DFT results

compound, symmetry, method, computed smallest direct gap [eV]
CuAg3O2, R-3m, HSE, 1.252